Calculated properties

NH<sub>2</sub>/NH-terminated β-Si<sub>3</sub>N<sub>4</sub>(0001) (6.0 and 6.0 nm⁻², respectively), etch step (*N)2(*NH)Si(NH2) + HF(g) + NH3(g) → (*N)(*NH)SiF(NH2) + *NH + NH3(g) (HF breaking the Si-N back bond (to *N), with NH3 as the proton's relay), surface unit cell of 1.50 nm² by ωB97M-V//r²SCAN+rVV10 with a CCSD(T) cluster correction (remark: not checked against measurements; a better way to the gas may need less) => desorption energy of the gaseous product 0.30 eV
the reaction IrCl(CO)3* + H* → Ir(CO)3* + HCl* on Al/Ir-terminated IrAl(110) precovered with 7.8 H per nm², 1.02 nm² cell by harmonic transition-state theory on rev-vdW-DF2 (remark: this method missed its lab check on clean surfaces' barriers; a bond is so stretched that an adsorbate may be little more than its pieces; an adsorbed state may be short-lived; the layer rearranges into a higher form than its reference, and a lower one may exist; may be too fast, as any rise to the separated fragments isn't counted) => log10 of the forward rate constant in s⁻¹ (200 °C, per site at unit coverages) -0.7, log10 of the forward rate constant in s⁻¹ (300 °C, per site at unit coverages) 1.6, log10 of the forward rate constant in s⁻¹ (400 °C, per site at unit coverages) 3.3